HSEsol gives CuAlSi2O6 in R32 a theoretical E_gap of 3.0 eV.

rev-vdW-DF2 gives orthorhombic GeSSe in Pmn21 a minimum optical phonon frequency ω_min at the Γ point (imaginary modes negative) of 27.84 cm-1.

DFT-LDA predicts that orthorhombic NiPt2Ir in Pmmm has a density of states within about 0.2 eV of the Fermi energy of 1.628 states/eV per atom, a mean magnitude of the group velocity on the Fermi surface of 2.483 10⁵ m/s and a maximum site-projected spin moment of 0.000 μB.

DFT (PBEsol) predicts that hexagonal Ni2Ge (dinickel germanide) in P-62m has a theoretical E_gap of 0.0 eV.